Simulation summary

Crystal	Space group	Method	Result
BaCo2S3	Cmcm	r2SCAN meta-GGA	conduction-band density-of-states effective mass 1.2 m₀; conduction-band effective DOS at room temperature 3.4e+19 cm^-3; gap to the next-higher conduction band in the same spin channel 0.00 eV; m_h 1.9 m₀; m_dh* 3.5 m₀; valence-band effective DOS at room temperature 1.7e+20 cm^-3
Hg1 I6 In2 U1	P1, no. 1	HSE06 hybrid DFT	calculated E_g (direct) 1.67 eV